Calculated properties

r²SCAN+D3(BJ) run on InSbSeTe2 (R3m), at 2 GPa finished: volume change = -5.314 %
rev-vdW-DF2 run on LaIBr (P21/m, No. 11) finished: DOS within ~0.2 eV of EF = 0.774 states/eV per atom